Crystal & Space group & Case & Theory & Remark & Result \\
\hline
Ta3Hf2C5 & R-3m & - & r²SCAN & - & DOS within ~0.2 eV of EF 0.239 states/eV per atom \\
MnAuCs2Cl6 & P-3m1 & at p = 8 GPa & PBEsol & - & DOS within ~0.2 eV of EF 0.318 states/eV per atom; spin polarisation of the electronic states near the Fermi level 70.99 %; highest spin moment of any atom 4.036 Bohr magnetons \\
osbornite (TiN) & - & - & WC & - & DOS within ~0.2 eV of EF 0.404 states/eV per atom; ⟨vF⟩ 7.309 10⁵ m/s \\
Cd3Pd & Pm-3m & under uniaxial strain of +1.5% in the [001] direction & revTPSS & - & DOS within ~0.2 eV of EF 0.303 states/eV per atom; ⟨vF⟩ 11.89 10⁵ m/s \\
WTaS2Se2 & P3m1 & - & LDA & - & DOS within ~0.2 eV of EF 0.433 states/eV per atom \\
AlMo2 & Fm-3m & - & LDA & - & DOS within ~0.2 eV of EF 1.196 states/eV per atom; ⟨vF⟩ 3.518 10⁵ m/s \\
GaAlSb2 & Cm & +2.25% shear strain between [100] and [010] & r²SCAN & - & DOS within ~0.2 eV of EF 0.364 states/eV per atom; ⟨vF⟩ 9.692 10⁵ m/s; strain energy Es 2.070 meV/atom; shear stress component 1.208 GPa \\
GeInSbTe4 & I-4m2 & - & LDA & doubtful & DOS within ~0.2 eV of EF 0.331 states/eV per atom \\
Ti4CN3 & Pmmm & - & LDA & - & DOS within ~0.2 eV of EF 0.389 states/eV per atom \\
fcc Cu & - & under biaxial strain of -1% in the (001) plane & r²SCAN & doubtful: the differences between the cells may be largely numerical noise or rounding & DOS within ~0.2 eV of EF 0.280 states/eV per atom \\
NiPtMo6 & P4/mmm & in the Fe6PtNi lattice & LDA & - & DOS within ~0.2 eV of EF 0.959 states/eV per atom \\
Ge2Hf3C3Sn2 & R3m & - & optB88-vdW & - & DOS within ~0.2 eV of EF 0.291 states/eV per atom \\